Calculations on wurtzite Al0.67Sc0.33N alloyed with Mg and Hf at 8.33% and 8.33% of the cation sites, respectively (stress-free, one quasi-random Al24Sc16Hf4Mg4N48 cell) with r2SCAN+rVV10 yield an effective coordination number around Al of 3.9, a mean bond length of aluminum atoms of 1.909 Å, an effective coordination number around Sc of 4.0, a mean bond length of scandium atoms of 2.088 Å, an effective coordination number around Hf of 4.1 and a mean bond length of hafnium atoms of 2.059 Å.